Simulation summary

| formula | system | method | remark | result |
|---|---|---|---|---|
| wurtzite-type ZnO with cadmium substituted on 25% of the cation sites | stress-free, one quasi-random Zn36Cd12O48 cell, uniform polarization reversal through the layered hexagonal structure | r2SCAN | not checked against measurements | barrier height for polarization switching 105.1 meV per formula unit; energy offset of the reversed-polarization state from the starting state, without dopant migration 0.8 meV per formula unit; Ps = ΔP/2 along the c axis 78.6 μC/cm2 |
| polar orthorhombic (Pca21) HfO2 with Zr on 25% of the cation sites, with the dopants filling adjacent cation planes in turn, normal to the polar phase's a axis | stress-free, Hf24Zr8O64 cell, lowest unconstrained path found for polarization reversal in 32 formula units | HSE06 on r2SCAN+rVV10 geometries | not checked against measurements | barrier height for polarization switching 68.5 meV per formula unit |
| wurtzite AlN with In on 33.3% of the cation sites | stress-free, one quasi-random Al32In16N48 cell, lowest unconstrained path found for polarization reversal in 48 formula units | PBEsol | not checked against measurements | barrier height for polarization switching 93.3 meV per formula unit |
| O-deficient orthorhombic Pca2_1 HfO₂ with uncompensated vacancies on 1.56% of the O sites | stress-free, Hf32O63 cell, lowest unconstrained path found for polarization reversal in 32 formula units | LDA | not checked against measurements; a path that begins at a vacancy wasn't tried | barrier height for polarization switching 58.9 meV per formula unit |
| wurtzite AlN | (0001) film at 0% biaxial strain, uniform polarization reversal through the layered hexagonal structure | r2SCAN | not checked against measurements | barrier height for polarization switching 440.3 meV per formula unit |
| Pca2₁ Hf₀.₅Zr₀.₅O₂ with 3.12% Gd on cation sites and 1.56% F on anion sites | stress-free, one quasi-random Zr16Hf15GdO63F cell, uniform polarization reversal through the tetragonal structure | r2SCAN+rVV10 | not checked against measurements | barrier height for polarization switching 59.3 meV per formula unit; energy offset of the reversed-polarization state from the starting state, without dopant migration 4.0 meV per formula unit; Ps = ΔP/2 along the c axis 52.1 μC/cm2 |
| polar orthorhombic (Pca2_1) Hf₀.₅Zr₀.₅O₂, Sn on 6.25% of cation sites, uncompensated O vacancies on 3.12% of O sites | stress-free, one quasi-random Hf15Zr15Sn2O62 cell, uniform polarization reversal with the polar and spacer layers swapping roles | PBEsol | not checked against measurements | barrier height for polarization switching 64.1 meV per formula unit; energy offset of the reversed-polarization state from the starting state, without dopant migration 42.0 meV per formula unit; Ps = ΔP/2 along the c axis 49.2 μC/cm2 |
| wurtzite AlN with B on 4.17% of the cation sites | (0001) film at -2% biaxial strain, one quasi-random Al46B2N48 cell, uniform polarization reversal through the layered hexagonal structure | r2SCAN+rVV10 | not checked against measurements | barrier height for polarization switching 576.2 meV per formula unit; energy offset of the reversed-polarization state from the starting state, without dopant migration 0.0 meV per formula unit |
| wurtzite-type Al₀.₇₅Sc₀.₂₅N with lanthanum substituted on 16.7% of the cation sites | (0001) film at 0% biaxial strain, one quasi-random Al28Sc12La8N48 cell, lowest unconstrained path found for polarization reversal in 48 formula units | LDA | not checked against measurements | barrier height for polarization switching 31.5 meV per formula unit |
| polar orthorhombic (Pca21) ZrO₂ with Lu on 12.5% of the cation sites and Ta on 12.5% of the cation sites | stress-free, one quasi-random Zr24Lu4Ta4O64 cell, uniform polarization reversal with oxygen crossing the cation planes, through Pbcm | r2SCAN | not checked against measurements | barrier height for polarization switching 142.1 meV per formula unit; energy offset of the reversed-polarization state from the starting state, without dopant migration -0.4 meV per formula unit; Ps = ΔP/2 along the c axis 68.3 μC/cm2 |
| vacancy-compensated Ca-doped Pca2₁ ZrO₂, Ca on 3.12% of cation sites and vacancies on 1.56% of O sites | stress-free, one quasi-random Zr31CaO63 cell, uniform polarization reversal with the polar and spacer layers swapping roles | LDA | not checked against measurements | barrier height for polarization switching 38.4 meV per formula unit; energy offset of the reversed-polarization state from the starting state, without dopant migration 20.3 meV per formula unit; Ps = ΔP/2 along the c axis 51.4 μC/cm2 |
| ZrO₂ in the polar orthorhombic Pca2_1 phase | (111) film at -2% biaxial strain, lowest unconstrained path found for polarization reversal in 32 formula units | r2SCAN+rVV10 | not checked against measurements | barrier height for polarization switching 24.1 meV per formula unit |